{"formula": "Ru2PtGa4", "sg": "I4/mmm", "xc": "PBEsol", "elastic constant C33 [GPa]": 270.4, "elastic constant C44 [GPa]": 87.06, "Poisson's ratio (Hill average)": 0.326, "longitudinal speed of sound in a polycrystal [km/s]": 5.071, "transverse speed of sound in a polycrystal [km/s]": 2.576, "elastic Debye temperature [K]": 347.9}